Simulation summary

PET-MAD-S 1.6 (machine-learned potential) gives iridium replacing germanium in chalcopyrite As2CdGe (1 in 8) a substitutional energy of 1.17 eV.
MACE-MPA-0 (machine-learned potential) gives magnesium replacing bismuth in monoclinic CaBi2O4 (calcium bismuth oxide) [C2/m, #12] (1 in 8) a substitutional energy of -1.56 eV.
WC predicts that Ge substituting for V in AlVO4 [C2/m] (1 in 6) (remark: doubtful: it includes the strain energy of another functional's geometry) has a substitutional energy of 5.52 eV.
OFR2 predicts that Mg substituting for Ir (site 1 of 2) in TaIr [Pmma] (1 in 12) has a substitutional energy of 2.16 eV.
r²SCAN+SOC predicts that germanium replacing gallium in tetragonal Ti-Nb-Mo-Ga compound TiNbMoGa [P4mm, #99] (1 in 8) has a substitutional energy of -0.06 eV.
rVV10 gives antimony replacing selenium (next to 3 Ta) in trigonal MoS3SeTa [P3m1, #156] (1 in 6) a substitutional energy of 1.80 eV.
r²SCAN+rVV10 gives Pb substituting for In (6-fold site) in Ba2In2O5 [Ima2] (1 in 8) a substitutional energy of 2.43 eV.
HSE06 gives calcium replacing tin in columbite-type O2Sn (1 in 8) (remark: doubtful: it includes the strain energy of another functional's geometry) a substitutional energy of 2.39 eV.
MACE-MPA-0 (machine-learned potential) gives beryllium replacing aluminum in tetragonal Ru-Al compound RuAl2 [I4/mmm, #139] (1 in 18) a substitutional energy of 0.64 eV.
r²SCAN+SOC gives cadmium replacing indium (site 2 of 2) in hexagonal Zr-In compound Zr3In [P63/mmc, #194] (1 in 8) a substitutional energy of 0.84 eV.
LDA gives Sb substituting for Sc in scheelite-type ScVO4 [I41/a] (1 in 4) (remark: doubtful: it includes the strain energy of another functional's geometry) a substitutional energy of 7.18 eV.
r²SCAN+SOC predicts that lutetium replacing scandium (next to 3 Sb, 2 Sc and 3 Te) in hexagonal Sb3Sc10Te3 [P-62m, #189] (1 in 20) (remark: doubtful: it includes the strain energy of another functional's geometry) has a substitutional energy of 0.28 eV.